First-principles data

| compound | space group | method | density of states within about 0.4 eV of the Fermi level [states/eV per atom] |
|---|---|---|---|
| B1 Ga1 In2 Sb4 | Pmm2, No. 25 | HISS | 0.015 |